Ag2CuSnS4 (I-4), neutral tin-on-silver antisite defect (SnAg) (site 1 of 2), 32-atom host supercell, chemical potentials taken from the elemental phases; MACE-MPA-0 (machine-learned potential); E_f -0.85 eV
KV3Sb5 (P6/mmm), As substituting for Sb (3-fold site), 1 in 15; DFT-r2SCAN; ΔE_sub -0.37 eV
Bi2STeCl2 (P3m1), bromine substituting for chlorine (BrCl) (site 1 of 2), 1 of 8 replaced; B3LYP; calculated widest gap in the density of states around EF 1.902 eV; calculated gap between the highest occupied and lowest unoccupied levels 1.902 eV
YScRhPt (P4mm), (110) surface, 4.7 Å film; DFT-r2SCAN (remark: doubtful); average DOS within approximately ±0.2 eV of the Fermi level 0.681 states/eV per atom
LuScCF2 (C2/m); DFT-HSE06; B0 77 GPa
Pd2Au7CuSn6 (Pm), lithium substituting for gold (LiAu) (site 6 of 7), 1 of 14 replaced; DFT-r2SCAN; unit cell dimension a 8.032 Å; lattice parameter b 4.230 Å; lattice parameter c 9.471 Å; average bond length at the dopant site (12 nearest neighbors) 2.891 Å
9R-BaGeO3 (R-3m); DFT-PBEsol; hole effective mass mh* harmonically averaged over directions 1.727 m0; G_VRH 69.64 GPa; VRH Young's modulus 175.9 GPa; C11 226.2 GPa; C12 77.19 GPa; C13 49.17 GPa
CuZnRhO4 (Imma), neutral vacancy on the zinc sublattice (VZn), 28-atom host supercell, chemical potentials taken from the elemental phases; MACE-MPA-0 (machine-learned potential); E_f 3.38 eV
Zr3TaCr8 (Cm); MS-B86bl; average DOS within approximately ±0.4 eV of the Fermi level 0.724 states/eV per atom
HfSnS3Te (P3m1), selenium substituting for sulfur (SeS) (site 2 of 3), 1 of 12 replaced; rev-vdW-DF2 (remark: doubtful); average DOS within approximately ±0.4 eV of the Fermi level 0.269 states/eV per atom
BaCoO2 (10-10) surface (P3121), slab thickness = 11.5 Å; GAM; work function φ 2.67 eV
In2Ga4PAs5 (Cm), neutral vacancy on the arsenic sublattice (VAs) (site 2 of 5), supercell size: 36 atoms; M05-2X; calculated widest gap in the density of states around EF 1.491 eV; calculated gap between the highest occupied and lowest unoccupied levels 0.000 eV